| formula | symmetry | functional | span of ¹¹³Cd's shielding [ppm] |
|---|---|---|---|
| AgCdF₃ | R3c, rhombohedral | an NMR calculation (GIPAW in r2SCAN-L) | 42 |